Calculated properties

Compound; Symmetry; Method; Average distance from W to its 2 nearest neighbors [Å]
V₄W₄Sn; Imm2; r2SCAN; 2.591